Formula, Space group, Functional, Result
NdRhZn, Pnma, r²SCAN, average net Bader charge per Nd atom 1.42 e; average net Bader charge per Rh atom -1.33 e; average net Bader charge per Zn atom -0.08 e
La6Si2Te3Se, C2/m, r2SCAN+rVV10, average net Bader charge per La atom 1.55 e; average net Bader charge per Si atom -1.93 e; average net Bader charge per Te atom -1.34 e; average net Bader charge per Se atom -1.45 e
Li₄Hg₄In₃, P2/m, r²SCAN, average net Bader charge per Li atom 0.87 e; average net Bader charge per Hg atom -0.77 e; average net Bader charge per In atom -0.13 e
Rb₂PuI₄Br₂, C2/m, r2SCAN+U, average net Bader charge per Rb atom 0.87 e; average net Bader charge per Pu atom 1.94 e; average net Bader charge per I atom -0.60 e; average net Bader charge per Br atom -0.65 e
PuCo₂Si₂, I4/mmm, r²SCAN, average net Bader charge per Pu atom 1.39 e; average net Bader charge per Co atom -0.58 e; average net Bader charge per Si atom -0.12 e
Ba₈InAl₂, Immm, r²SCAN, average net Bader charge per Ba atom 0.82 e; average net Bader charge per In atom -2.20 e; average net Bader charge per Al atom -2.17 e
Nb₅IrPt₄, P4/mmm, r²SCAN, average net Bader charge per Nb atom 1.15 e; average net Bader charge per Ir atom -1.21 e; average net Bader charge per Pt atom -1.13 e
Mg₃Pd₃Al, R-3m, r²SCAN, average net Bader charge per Mg atom 1.55 e; average net Bader charge per Pd atom -1.96 e; average net Bader charge per Al atom 1.22 e
InCrSbF₆, P1, r2SCAN+U+rVV10, average net Bader charge per In atom 0.96 e; average net Bader charge per Cr atom 1.56 e; average net Bader charge per Sb atom 2.22 e; average net Bader charge per F atom -0.79 e
Ni2RuZnN, P4/mmm, r²SCAN, average net Bader charge per Ni atom 0.33 e; average net Bader charge per Ru atom 0.23 e; average net Bader charge per Zn atom 0.34 e; average net Bader charge per N atom -1.23 e
TbB₃O₆, Pbcn, r²SCAN, average net Bader charge per Tb atom 2.32 e; average net Bader charge per B atom 2.44 e; average net Bader charge per O atom -1.61 e
YSc₂AuC, P4/mmm, r²SCAN, average net Bader charge per Y atom 1.72 e; average net Bader charge per Sc atom 1.59 e; average net Bader charge per Au atom -2.55 e; average net Bader charge per C atom -2.34 e